According to HISS, V_O defect in the interface region of a-Al2O3 on a-InGa3Zn2O8 (2.4 Å into the amorphous InGa3Zn2O8 from interface 1, at a site bonded to 2 Ga + 2 Zn) (remark: one site in one model; shallow levels aren't counted; includes a wider rearrangement of the stack; a lower structure may be missing) has a most stable defect charge state with the Fermi energy at the amorphous InGa3Zn2O8 valence-band edge of 2 e and a most stable charge state when EF lies at the CBM of a-InGa3Zn2O8 of 0.00 e. At the TASK level, V_O–H complex near the a-HfO2/a-InGa3Zn2O8 interface (1.4 Å into the amorphous InGa3Zn2O8 from interface 1) (remark: one site in one model; shallow levels aren't counted; the passivant doesn't stay bonded at the defect; includes a wider rearrangement of the stack; its depth differs with its charge) shows a most stable defect charge state with the Fermi energy at the amorphous InGa3Zn2O8 valence-band edge of 3 e and a most stable charge state when EF lies at the CBM of a-InGa3Zn2O8 of 1 e.